The band of the wag of GeH2 bonded to Ge and Si (one mode per cell) at the reacting site after the step Ge2H6(g) → Ge2H5* + H* (at neighbouring atoms of two dimers in one row (bare Si and bare Si)) on Si(001)-2×1 surface without adsorbates (2.4 nm² supercell) was studied in r2SCAN+rVV10 (remark: the product may have lower forms), where its ω$_{harm}$ equals 598 cm^-1 and its harmonic band position after H → D exchange equals 430 cm^-1.